Simulation summary

compound & space group & system & theory & remark & result \\
\hline
4H-silicon carbide & P63mc & complex of a Si-on-C antisite and H in an interstitial position, C(h) site, total magnetization 0 μ_B (q = +1) and 1 μ_B (q = 0), metastable structure at q = +1 & r²SCAN & one charge is never the lowest (negative U); such energies were too low in their lab check & vertical photoionisation energy for electron release from charge state 0 1.87 eV; vertical emission energy for radiative hole capture at charge state 0 0.74 eV \\
monoclinic hafnium oxide & P21/c & complex of Sr at the Hf position and Li in an interstitial position, net magnetization 1 μB (q = 0), 0 μB (q = -1), metastable geometry for q = -1 & HISS & one charge is never the lowest (negative U); the host also self-traps holes; such values missed their lab check & vertical optical transition energy for hole ionization at q = 0 3.21 eV \\
baddeleyite (zirconia) & - & N in an interstitial position, net magnetization 0 μB (q = +5), 1 μB (q = +4), metastable geometry for q = +5 & DD-r2SCAN & a lower electronic state was found; one charge is never the lowest (negative U); an unsure charge correction; the host also self-traps holes; such values missed their lab check & vertical optical transition energy for hole ionization at q = +5 2.24 eV \\
hexagonal La2O3 & P-3m1 & Fe on La's site, net spin 4 μB at charge -1 and 3 μB at charge -2 & HSE06 & it has rearranged away from the named sites; such energies were too low in their lab check & vertical photoionisation energy for electron release from charge state -2 2.52 eV \\